DFT results

TaNb2W4Mo in Pmmm, neutral Mo vacancy, 32-atom cell by HISS -> density of states within about 0.4 eV of the Fermi level 0.485 states/eV per atom
triclinic WNbS3Se in No. 1 by r²SCAN+D3(BJ) -> density of states within about 0.4 eV of the Fermi level 0.410 states/eV per atom
B2 PdCu in Pm-3m by HSE06 (remark: doubtful: the average over energy may be far from the value at the Fermi level itself, and can even change the other way) -> density of states within about 0.4 eV of the Fermi level 0.418 states/eV per atom
tetragonal CuPd5Se8 in No. 119, V_{Se}^0 defect (next to 4 Pd), 28 atoms per supercell by r2SCAN -> density of states within about 0.4 eV of the Fermi level 0.486 states/eV per atom
A15 V3Pd in Pm-3n, Si substituting for Pd, 12.5% Si by LDA -> density of states within about 0.4 eV of the Fermi level 1.200 states/eV per atom
tetragonal Ga2Au2Ba in No. 129, Al_{Ga} defect (4-fold site), substituted fraction x = 1/16 by PBEsol -> density of states within about 0.4 eV of the Fermi level 0.546 states/eV per atom
monoclinic Ni4PtFe in No. 10 by PBEsol -> density of states within about 0.4 eV of the Fermi level 1.077 states/eV per atom, spin polarisation near the Fermi level -56.27 %, shear modulus (Hill average) 103.4 GPa, Young's modulus (Hill average) 269.4 GPa, largest spin moment on one atom 2.952 μB, Poisson's ratio (Hill average) 0.303
ScW2Fe9 in R-3m, neutral W vacancy, 36-atom cell by PBEsol (remark: doubtful: the average over energy may be far from the value at the Fermi level itself, and can even change the other way) -> density of states within about 0.4 eV of the Fermi level 1.179 states/eV per atom